Simulation summary

At the MACE-MPA-0 (machine-learned potential) level, TiCuB (space group Cmcm) (-1.5% biaxial strain in the (001) plane) (remark: without LO-TO splitting) shows a highest Γ-point phonon frequency of 714 1/cm.
According to SevenNet-0 (machine-learned potential), orthorhombic MgRuO4 (space group Pnc2, No. 30) ((001) biaxial strain, ε = -0.8%) has a lowest zone-centre optic mode frequency (negative when imaginary) of 131.1 1/cm.
At the PBEsol level, tetragonal PtRh2 (space group I4/mmm, No. 139) shows an atomic volume of 14.0 Å^3/atom.
At the AM05 level, monoclinic barium diselenide (space group C2/c, No. 15) shows a computed band gap E_g of 0.32 eV.
According to HSE06, Pd2InF8 (space group C2/m) (+1% uniaxial strain along [010]) has an atomic volume of 14.3 Å^3/atom.
According to PBEsol, CdAg2TiS4 (space group I-4) (remark: without LO-TO splitting) has a highest Γ-point phonon frequency of 400 1/cm.
According to r²SCAN+D3(BJ)-ATM, GeSi5N8 (space group F-43m) (-0.8% uniaxial strain along [111]) has a strain energy of 1.277 meV atom⁻¹ and a uniaxial tensile stress (negative in compression) of -6.076 GPa.
At the LDA level, cubic BNbO4 (space group F-43m, No. 216) (remark: doubtful) shows an average electron effective mass of 2.64 mₑ.
At the HISS level, rhombohedral Zr2AuAl3 (space group R-3m, No. 166) shows a lowest zone-centre optic mode frequency (negative when imaginary) of 98.79 1/cm.
According to PBEsol, monoclinic ordered In0.75Al0.25Sb0.25As0.75 (space group Pm, No. 6) has a formation energy per atom of -0.19 eV/atom.
According to PET-OMat-S (machine-learned potential), tetragonal Ag2InBS4 (space group I-4, No. 82) ((001) biaxial strain, ε = +2%) has a strain energy of 3.143 meV atom⁻¹ and an average of the two in-plane principal stresses (tension taken as positive) of 1.192 GPa.
At the LDA level, Ge4Si (space group I4/mmm) shows an atomic volume of 17.9 Å^3/atom.